Computed values

Within HSE06 ΔSCF on r2SCAN geometries, an O atom (neighbours Zn at 1.96 Å (which has 4 O), In at 2.07 Å (5 O), In at 2.08 Å (5 O)) in amorphous oxide with a metal composition of In:Ga:Zn = 1:1:4 (defect-free, quenched sample 4) (remark: not checked against measurements; a learned potential made the glass) is found to have a core-level O 1s binding-energy shift (relative to its element's mean in the defect-free film) of -0.26 eV.

An interstitial Ni atom in corundum (aluminum(III) oxide) (charge 0, atom: O with 4 Al at 1.82 to 2.08 Å and 1 Ni at 1.83 Å, 1.8 Å from the defect) was studied in r2SCAN ΔSCF (remark: such values missed their lab check), where its core-level O 1s binding-energy shift (relative to the perfect crystal) equals 0.02 eV, its initial-state part of the O 1s shift (relative to the perfect crystal) equals 0.41 eV and its final-state (screening) part of the O 1s shift (relative to the perfect crystal) equals -0.39 eV.

Within RPBE ΔSCF on r2SCAN+rVV10 geometries, an O atom (in CO; bonded to C) of reacted COS (split into CO (on Ir) and S (on Ir)) on clean Ir(111) (coverage 0.98 per nm²) (remark: not checked against measurements; other products may be lower) is found to have a core-level O 1s binding-energy shift (relative to O bonded to C in gaseous COS, after adding the adsorbate-free surface's work function) of -2.83 eV.

An O atom (neighbours Zn at 1.92 Å (which has 4 O), In at 2.08 Å (5 O), In at 2.08 Å (5 O); 3.91 Å from the defect) at an O vacancy (charge 0; the missing O was bonded to 2 In and 2 Zn; nearest metals In at 1.4 Å, Zn at 1.8 Å, In at 2.4 Å, Zn at 2.8 Å and In at 3.8 Å) in amorphous-phase InGaZnO4 was studied in r2SCAN ΔSCF (remark: not checked against measurements; a learned potential made the glass), where its core-level O 1s binding-energy shift (relative to its element's mean in the defect-free film) equals -0.65 eV.

An O atom (neighbours In at 2.11 Å (which has 5 O), In at 2.13 Å (6 O), In at 2.16 Å (6 O), In at 2.44 Å (5 O)) in amorphous-phase In2O3 (defect-free, quenched sample 4) was studied in LAK ΔSCF on r2SCAN geometries (remark: not checked against measurements; a learned potential made the glass), where its core-level O 1s binding-energy shift (relative to its element's mean in the defect-free film) equals 0.02 eV.

Within HSE06 ΔSCF, an O atom (bonded to 3 Al at 1.78 to 1.91 Å; 2.8 Å from the defect's centre; 4.1 Å into the amorphous Al2O3 from the interface) at an O vacancy (charge +2; 5.8 Å into the amorphous Al2O3 from the interface) in a stack of Al2O3 on In0.5Ga0.5As(001) with cation termination (remark: atoms' shifts narrowly missed their lab check; one small model of the interface; the alloy is an ordered stand-in; atoms move off their sites) is found to have a core-level O 1s binding-energy shift (relative to the same atom without the defect) of 0.24 eV.

Within HSE06 ΔSCF, an O atom (bonded to 1 Si at 1.63 Å and 2 Hf at 2.08 to 2.22 Å; 4.7 Å from the defect's centre; 1.0 Å into the amorphous HfO2 from the interface) at an O vacancy (charge -2; 3.1 Å into the amorphous SiO2 from the interface) in a stack of amorphous HfO2 on amorphous SiO2 (remark: atoms' shifts narrowly missed their lab check; one small model of the interface) is found to have a core-level O 1s binding-energy shift (relative to the same atom without the defect) of -0.68 eV.

An O atom (bonded to 4 Zn at 1.93 to 2.28 Å; 1.4 Å into the amorphous InGaZn4O7 from the interface) in a stack of non-crystalline Al2O3 layer over a non-crystalline InGaZn4O7 underlayer was studied in HSE06 ΔSCF (remark: atoms' shifts narrowly missed their lab check; one small model of the interface), where its core-level O 1s binding-energy shift (relative to the mean line inside the amorphous InGaZn4O7) equals -0.48 eV.